Task: estimate the r²SCAN result for B on Ge's site next to a vacancy of Ge in zinc-blende SiGe (space group F-43m) (an ordered alloy, net spin 1 μB at charge 0 and 0 μB at charge -1) (remark: the same atoms are lower as another defect; the spin is unsure; a lower electronic state was found; such values missed their lab check).
Answer: effective phonon energy (charge 0, along the 0/-1 configuration coordinate) 14 meV, relaxation energy (charge -1, from the geometry of charge 0) 0.21 eV, Huang Rhys factor (charge -1, from the geometry of charge 0) 20, effective phonon energy (charge -1, along the 0/-1 configuration coordinate) 10 meV and emission width at 0 K (electron capture at charge 0) 0.09 eV

Task: estimate the r²SCAN result for a Ca atom occupying a Ga lattice site paired with a S atom occupying a N lattice site in alpha-GaN (total magnetization (μB): 1 for q = +1, 0 for q = 0) (remark: one charge would lose its carrier to a band; such values missed their lab check).
Answer: effective phonon energy (charge +1, along the +1/0 configuration coordinate) 22 meV, relaxation energy (charge 0, from the geometry of charge +1) 0.29 eV, Huang Rhys factor (charge 0, from the geometry of charge +1) 6.3, effective phonon energy (charge 0, along the +1/0 configuration coordinate) 32 meV and emission width at 0 K (electron capture at charge +1) 0.33 eV

Task: estimate the HSE06 result for a Hg atom occupying a Ti lattice site in rutile TiO2 (N↑ − N↓ equivalent to 0 μB at q = 0 and 1 μB at q = -1, higher-lying local minimum at q = -1) (remark: one charge is never the lowest (negative U); depends on the cell's size; such values missed their lab check).
Answer: effective phonon energy (charge 0, along the 0/-1 configuration coordinate) 44 meV, relaxation energy (charge -1, from the geometry of charge 0) 0.53 eV, Huang Rhys factor (charge -1, from the geometry of charge 0) 9.7 and effective phonon energy (charge -1, along the 0/-1 configuration coordinate) 40 meV

Task: estimate the DD-r2SCAN result for a Mg atom occupying a Hf lattice site paired with a Ti atom occupying a Hf lattice site in monoclinic HfO2 (N↑ − N↓ equivalent to 0 μB at q = 0 and 1 μB at q = -1, higher-lying local minimum at q = 0) (remark: may be a broken-symmetry spin state; one charge is never the lowest (negative U); such values missed their lab check).
Answer: effective phonon energy (charge 0, along the 0/-1 configuration coordinate) 25 meV, relaxation energy (charge -1, from the geometry of charge 0) 1.23 eV, Huang Rhys factor (charge -1, from the geometry of charge 0) 38 and effective phonon energy (charge -1, along the 0/-1 configuration coordinate) 27 meV

Q: What does HSE06 give for a Sc atom occupying a Hf lattice site in zircon-type HfSiO4 (total magnetization (μB): 1 for q = 0, 0 for q = -1) (remark: the same atoms are lower as another defect; such values missed their lab check)?
A: The effective phonon energy (charge 0, along the 0/-1 configuration coordinate) is 30 meV, the relaxation energy (charge -1, from the geometry of charge 0) is 1.44 eV, the Huang Rhys factor (charge -1, from the geometry of charge 0) is 35, the effective phonon energy (charge -1, along the 0/-1 configuration coordinate) is 36 meV and the emission width at 0 K (electron capture at charge 0) is 0.64 eV.

Q: What does DD-r2SCAN give for an Al atom occupying a Si lattice site paired with an interstitial F atom in 4H-SiC (space group No. 186) (h configuration on the Si sublattice, M(q = -1) = 1 μ_B, M(q = -2) = 0 μ_B) (remark: one charge is never the lowest (negative U); the pair isn't bound at some charges; such values missed their lab check)?
A: The effective phonon energy (charge -1, along the -1/-2 configuration coordinate) is 37 meV, the relaxation energy (charge -2, from the geometry of charge -1) is 1.17 eV, the Huang Rhys factor (charge -2, from the geometry of charge -1) is 19, the effective phonon energy (charge -2, along the -1/-2 configuration coordinate) is 59 meV and the emission width at 0 K (electron capture at charge -1) is 0.59 eV.

Q: What does HSE06 give for a Sc atom occupying a Hf lattice site paired with an interstitial H atom in HfZrO4 (space group No. 7) (N↑ − N↓ equivalent to 1 μB at q = +1 and 0 μB at q = 0, higher-lying local minimum at q = +1) (remark: such values missed their lab check)?
A: The effective phonon energy (charge +1, along the +1/0 configuration coordinate) is 32 meV, the relaxation energy (charge 0, from the geometry of charge +1) is 1.29 eV, the Huang Rhys factor (charge 0, from the geometry of charge +1) is 32, the effective phonon energy (charge 0, along the +1/0 configuration coordinate) is 35 meV and the emission width at 0 K (electron capture at charge +1) is 0.56 eV.

Q: What does HISS give for a Mg atom occupying an Al lattice site paired with an interstitial H atom in corundum (Al2O3) (N↑ − N↓ equivalent to 1 μB at q = +1 and 0 μB at q = 0, higher-lying local minimum at q = +1) (remark: one charge is never the lowest (negative U); such values missed their lab check)?
A: The effective phonon energy (charge +1, along the +1/0 configuration coordinate) is 54 meV, the relaxation energy (charge 0, from the geometry of charge +1) is 1.89 eV, the Huang Rhys factor (charge 0, from the geometry of charge +1) is 28, the effective phonon energy (charge 0, along the +1/0 configuration coordinate) is 60 meV and the emission width at 0 K (electron capture at charge +1) is 0.82 eV.